LiVO3 (lithium metavanadate) [R-3], (0001) face; r²SCAN; surface formation energy 0.41 J/m²
LaTaN3 [P21/c], (110) face; r²SCAN; surface formation energy 1.44 J/m²
Sc3Ni2 [P4/mbm], (201) face, non-spin-polarized; r²SCAN; surface formation energy 1.30 J/m²
MnCo5Al6 [Cmmm], (110) face; r²SCAN; surface formation energy 2.32 J/m²
Ta3Co [Pm-3n], (110) surface; r²SCAN; surface formation energy 2.99 J/m²
CsSb2F7 [C2/c], (31-1) surface; r²SCAN; surface formation energy 0.19 J/m²
In2AlN3 [Cmc21], (010) face; r²SCAN; surface formation energy 1.72 J/m²
β-gallium(III) selenide, (13-3) face; r2SCAN+rVV10; surface formation energy 0.60 J/m²
BaMn2Ge2 [I4/mmm], (105) surface; r²SCAN; surface formation energy 0.86 J/m²
fcc scandium, (100) face; r2SCAN+rVV10; surface formation energy 1.28 J/m²
ZrNb2Tc [Immm], (101) face; r²SCAN; surface formation energy 2.52 J/m²
Ca4Sb2S [I-42d], (100) face; r2SCAN+rVV10 (remark: may be polar); surface formation energy 0.90 J/m²